Compound & Space group & Method & Interband ε2 (3 eV) & Interband ε2 (5 eV) \\
\hline
Y$_2$Ni$_5$Si$_4$ & Fmmm, orthorhombic & r²SCAN & 11 & 8.7 \\